DFT results

Q: What does r2SCAN with HSE06 band edges give for P_Si in CaMg3SiN4 (I41/a)?
A: The unpaired electrons (charge +1) is 0.00 and the unpaired electrons (charge 0) is 1.